{"compound": "La3Pd2Zn9", "space_group": "Immm", "method": "r²SCAN", "colour CIELAB (L*)": 82, "colour CIELAB (a*)": 0.00, "colour CIELAB (b*)": 1, "colour CIELAB (C*)": 1}
{"compound": "Sr2Au4Ga3Sn", "space_group": "P-4m2", "method": "r²SCAN", "colour CIELAB (L*)": 86, "colour CIELAB (a*)": -2, "colour CIELAB (b*)": 5, "colour CIELAB (C*)": 5}
{"compound": "La4RuAg2", "space_group": "C2/m", "method": "r²SCAN", "colour CIELAB (L*)": 77, "colour CIELAB (a*)": 2, "colour CIELAB (b*)": 0.00, "colour CIELAB (C*)": 2}
{"compound": "Ca2Rh3IrSn4", "space_group": "P-4m2", "method": "r²SCAN", "colour CIELAB (L*)": 79, "colour CIELAB (a*)": 2, "colour CIELAB (b*)": 8, "colour CIELAB (C*)": 8}